Simulation summary

r²SCAN gives Ga8Mg (I4/mmm, #139) a formation enthalpy of 0.1 eV atom⁻¹.
r²SCAN predicts that Cl5LiYb2 (C2/c, #15) has an energy above hull (E_hull) of 6 meV/atom, a cohesive energy (E_coh) of 3.99 eV atom⁻¹, a crystallographic density Dx of 5.05 g cm⁻³ and a formation energy with SOC of -2.444 eV atom⁻¹.
r²SCAN predicts that AlPdSm (Pnma, #62) has a formation enthalpy of -0.9 eV atom⁻¹.
r2SCAN+rVV10 gives C10H9Cl2HgN3 (P-1, #2) an electron occupation of the 1s subshell per hydrogen atom of 0.7, a normalized first moment of the occupied H 1s projected density of states about the VBM of -6.34 eV, an electron occupation of the 3p subshell per chlorine atom of 5.6 and a normalized first moment of the occupied Cl 3p projected density of states about the VBM of -2.00 eV.
r²SCAN gives Al4CaCu (Cmcm, #63) an atomic volume of 18 Å³ per atom.
r2SCAN+rVV10 gives KBr2Cl (Cm) a shortest Br–Br distance of 2.49 Å, a NN Br–Cl separation of 2.49 Å and a NN K–Cl separation of 3.10 Å.
r²SCAN gives HfPd2Si (Cmcm, #63) a formation enthalpy of -0.8 eV atom⁻¹.
r²SCAN gives AgAu10Ga2 (Fmmm) a NN Au–Ga separation of 2.64 Å, a NN Ag–Au separation of 2.77 Å and a shortest Au–Au distance of 2.81 Å.
r2SCAN+rVV10 predicts that germanium ditelluride (C2/c, #15) has a CIE 1976 lightness of 64, a CIE a* of -2, a CIE 1976 b* coordinate of -1 and a CIE 1976 a,b chroma of 2.
r²SCAN predicts that Zn7V3O12(SO4)(OH)3 (P63mc) has a formation enthalpy of -1.9 eV atom⁻¹.
r²SCAN predicts that LaPd2Si3 (I4/mmm, #139) has an average La Bader charge of 1.56 e, an average Pd Bader charge of -0.97 e and an average Si Bader charge of 0.13 e.
r²SCAN gives CuNi3 (Cmmm, #65) a partial DOS of Ni 3d states at EF per eV and Ni atom of 1.07 and a partial DOS of Cu 3d states at EF per eV and Cu atom of 0.29.